Au2InSb (Pm) | derived from Eliashberg theory (on r2SCAN's linear response, with PBEsol's spin-orbit correction) | depairing critical current density in the clean limit 28 MA/cm²